HSE06 predicts that Ba5Zn3Cd3 (P-6m2, no. 187) has a calculated energy band gap of 0.00 eV.